Computed values

[CCSD(T)//ωB97X-D3(BJ)] the gas-phase dissociative ionization e⁻ + HfCpBr → HfBr⁺ + Cp + 2 e⁻ (remark: not checked against measurements; a ground state's spin is unsure): E_th (thermochemical, 0 K) = 11.65 eV
[HSE06-D3//r²SCAN+rVV10] W(CO)6 adsorbed on chlorinated m-HfO2(-111) (2.3 nm⁻² terminal Cl, 6.9 nm⁻² bridging Cl), coverage 0.76 per nm², intact (remark: not checked against measurements): E_ad (negative values indicate attraction to the surface) = -0.63 eV
[PBE0-D3(BJ)] gas-phase reaction Ga(NEt2)3 + NH3 → Ga(NH2)(NEt2)2 + HNEt2 (remark: not checked against measurements): reaction enthalpy ΔH_r at T = 298 K = -4.8 kJ mol⁻¹, ΔS of reaction at T = 298 K and p = 1 bar = 47 J/(mol K)
[r²SCAN-D4/SMD//B3LYP-D4 with 12 explicit outer waters] binding of C4H5NO4²⁻ to [Al(H2O)6]³⁺ in water to give [Al(C4H5NO4)(H2O)3]⁺ and 3 H2O, ligand, in any protonation state: iminodiacetate (remark: the same calculation in ωB97M-V/SMD missed its lab check; the method's mean absolute error on like measurements is 1.9 log units; a structure keeps a stray imaginary mode): log10 of the association constant at 25 °C = 13.2
[r²SCAN+rVV10 on rev-vdW-DF2 geometries] clean cobalt (0001) surface, ordered monolayer of the phosphonic acid C12H27O3P (R-PO(OH)2 → RPO3H* + ½ H2, R = dodecyl), 3.81 molecules per nm², 1 per cell (remark: this kind of calculation missed its lab check; such changes were mostly too negative): work function difference (coated minus uncoated) = -1.56 eV
[HSE06] NH-decorated oxygen vacancy close to the a-SiO2/a-InGaZnO4 interface in model 2, 1.7 Å into the amorphous SiO2 from interface 1 (remark: one site in one model; the passivant doesn't stay bonded at the defect): total spin magnetisation in charge state +3 = 1 Bohr magnetons, largest Hirshfeld atomic magnetic moment, on N, in charge state +3 = 0.57 Bohr magnetons
[PBEsol on HSE06 geometries] sinoite (Si2N2O), Si vacancy defect neighboring a N vacancy defect, charge 0, spin 1/2, about C1 symmetry, nucleus: Si with 2 O at 1.64 to 1.66 Å and 2 N at 1.76 to 1.80 Å, part of the defect, 3.3 Å from the atom with the most spin: spin density integrated over the atom's Voronoi cell = 0.000 electrons
[PBEsol ΔSCF on r²SCAN+rVV10 geometries] bare (10-10) face of GaN, C atom (in C3H9Si; bonded to 3 H and Si; C-Si 1.86 Å; one of 2 alike) of the adsorbed product of the step SiMe3(NMe2) → SiMe3* + NMe2*, coverage 1.01 per nm² (remark: not checked against measurements; the product may have lower forms): C 1s core-electron binding energy (CEBE) relative to that of C with 3 H and one Si as bonded neighbours in the free Me3SiNMe2 molecule = -1.10 eV
[DD-r²SCAN] diamond cubic Si in Fd-3m, Nb on Si's site, net spin 1 μB at charge 0 and 2 μB at charge -1 (remark: such values missed their lab check): Franck–Condon shift d_FC in charge state 0, from the geometry of charge state -1 = 0.03 eV, S_HR in charge state 0, from the geometry of charge state -1 = 1.2, accepting-mode phonon energy ħΩ for charge state 0, along the 0/-1 configuration coordinate = 26 meV, Franck–Condon shift d_FC in charge state -1, from the geometry of charge state 0 = 0.03 eV, S_HR in charge state -1, from the geometry of charge state 0 = 1.2, accepting-mode phonon energy ħΩ for charge state -1, along the 0/-1 configuration coordinate = 27 meV
[B2GP-PLYP-D3(BJ)//ωB97X-D3(BJ)] gas-phase dissociative ionization e⁻ + HNMe2 → CH2NHMe⁺ + H + 2 e⁻, parent molecule: dimethylamine (remark: this method's mean absolute error is over its lab check's limit): E_th (thermochemical, 0 K) = 9.60 eV
[transition-state theory on rev-vdW-DF2//r²SCAN+rVV10] pristine Mo(110), reaction [C5H7O2]* + Mo(NMe2)4 → NMe2* + [C5H7O2]Mo(NMe2)3* (Mo(NMe2)4 = tetrakis(dimethylamido)molybdenum) at a full inhibitor layer of acetylacetone (enol) (bound by Hacac → C5H7O2* + ½ H2; 3.3 per nm²), less one molecule per cell,, 1.54 nm² cell, gas at 10 Pa (remark: not checked against measurements; an unconfirmed saddle; the reference layer relaxed to a lower form; with estimated vibrations): log10 k_fwd (k_fwd in s⁻¹, adsorbed reactant) at 250 °C = -24.2
[PBEsol + Boltzmann transport with a constant mean free path] ZrReSi in P-62m, r2SCAN structure (remark: not checked against measurements): three-axis average of the transverse orbital MR at a field-mean free path product of 100 T nm = 1.6 %, three-axis average of the transverse orbital MR at a field-mean free path product of 1000 T nm = 37 %, relative resistivity change from orbital motion in a longitudinal magnetic field, averaged over three axes at Bℓ = 100 T nm = 0.69 %, relative resistivity change from orbital motion in a longitudinal magnetic field, averaged over three axes at Bℓ = 1000 T nm = 9.4 %
[r²SCAN+rVV10] Ge(100)(2×1) with 0.5 ML OH and 0.5 ML H paired on each dimer, with OH confined to one side of the row, Cl atom (no bond to the surface; accepting 2 H bonds from O) of reacted SiMe3Cl (split into C3H9Si (on O) and Cl (with no bond to the surface)), coverage 0.78 per nm² (remark: other products may be lower): shortest H···acceptor distance among hydrogen bonds accepted from O = 1.73 angstrom, height relative to the topmost heavy atom of the surface before adsorption = -0.1 angstrom
[rev-vdW-DF2] reaction Al(N(CH3)2)I* → AlI* + N(CH3)2* on Al-terminated θ-CuAl2(001): transition-state Al–N bond length for the bond being broken = 3.06 angstrom, TS imaginary mode frequency with a frozen slab (absolute value) = 78 1/cm, total net Bader charge of the adsorbed species in the TS geometry = -1.10 e, ZPE correction to the forward barrier = -0.07 eV
[binary-encounter-Bethe (BEB) theory on Hartree-Fock orbitals with an ωB97M-V threshold] gaseous Se(SiH3)Cl, name: chloro(silyl)selenium (remark: not checked against measurements): electron-impact total ionization cross section (TICS) at 10 eV = 0.177 Å², electron-impact total ionization cross section (TICS) at 12 eV = 0.711 Å², electron-impact total ionization cross section (TICS) at 15 eV = 2.08 Å², electron-impact total ionization cross section (TICS) at 20 eV = 5.03 Å², electron-impact total ionization cross section (TICS) at 30 eV = 8.75 Å², electron-impact total ionization cross section (TICS) at 50 eV = 11.3 Å²
[PBEsol ΔSCF on r²SCAN+rVV10 geometries] bare Al(111), Mo atom (in ClMoO2; bonded to 2 O and Cl, and to Al of the surface) of the adsorbed product of the step MoO2Cl2 → MoO2Cl* + Cl*, coverage 0.91 per nm² (remark: its lab check passed, but had no case like this; not fully relaxed in its magnetic state; its calibration, in a metal, may not carry over; the product may have lower forms; less sure for a transition metal in a compound): Mo 3d5/2 core-electron binding energy (CEBE) from E_F on a scale anchored to one measured line = 228.73 eV